Computed values

1. CaMnAsH in P4/nmm: PBEsol magnetization M 0.4 μB per atom